DFT results

compound & symmetry & case & method & remark & result & measured \\
\hline
MnSe (manganese selenide) & R-3m & neutral Mn on the Se site, in the selenium-rich limit, using a cell of 28 atoms & LDA & doubtful: it includes the strain energy of another functional's geometry & E$_{form}$ 3.80 eV & - \\
wurtzite indium antimonide (11-20) surface & - & 6.9 Å thick film & HSE06 & - & electron affinity 4.04 eV & InSb (phase not stated): electron affinity 4.59 eV (77 K) \\